Simulation summary

Formula; Symmetry; System; Functional; Volume [Å³/atom]
HfNiGe; F-43m, No. 216; -1% (001) biaxial strain; GGA-PBEsol; 16